DFT results

Q: What does r²SCAN give for Mg8AuZn2 in Immm?
A: The Au 5d PDOS at E$_F$ (states/eV/Au atom) is 0.025 and the Zn 3d PDOS at E$_F$ (states/eV/Zn atom) is 0.003.

Task: estimate the r²SCAN result for the Ag-In-Sn compound AgInSn in Cm, monoclinic.
Answer: minimum Ag–Ag interatomic distance 2.81 Å, shortest Ag–In bond length 2.82 Å and shortest Ag–Sn bond length 2.85 Å

Task: estimate the r²SCAN result for the Zr-Ti-In compound Zr$_2$TiIn$_2$ in C2/m, monoclinic.
Answer: abs(C$_Q$) for Ti 22.0 MHz, highest Ti NQR frequency 4.23 MHz, zz component of the In electric-field-gradient tensor in its principal axis system -11.2 ×10²¹ V/m², In-site field-gradient asymmetry parameter 0.04, abs(C$_Q$) for In 209 MHz and highest In NQR frequency 34.8 MHz

Task: estimate the r²SCAN result for the barium rhodium zirconium oxide Ba$_2$RhZrO$_6$ in Fm-3m, cubic.
Answer: Ba 5d PDOS at E$_F$ (states/eV/Ba atom) 0.059, Rh 4d PDOS at E$_F$ (states/eV/Rh atom) 2.12, Zr 4d PDOS at E$_F$ (states/eV/Zr atom) 0.033 and O 2p PDOS at E$_F$ (states/eV/O atom) 0.28

Q: What does r²SCAN+rVV10 give for Ba$_6$AsPo$_2$I$_3$ in C2/m, monoclinic?
A: The volume is 42.7 A^3/atom.

Task: estimate the r²SCAN result for the lanthanum chromium tin sulfide La$_6$CrSn$_2$S$_{14}$ in P1, triclinic.
Answer: shear elastic modulus 27.7 GPa, modulus of elasticity 71.7 GPa, lateral contraction ratio ν 0.29, mass density 4.64 g/cc, bulk modulus (K) 57.7 GPa and universal anisotropic index 0.70

Q: What does r²SCAN give for Ti$_3$PSe$_3$ in I4$_1$32, cubic?
A: The reflectivity at 450 nm is 33 %, the reflectivity at 550 nm is 37 %, the reflectivity at 633 nm is 45 % and the reflectivity at 650 nm is 47 %.

Task: estimate the r²SCAN result for Ca3Pt2P3 in Cmcm.
Answer: imaginary part of the interband dielectric function at 3 eV 9.8 and imaginary part of the interband dielectric function at 5 eV 6.8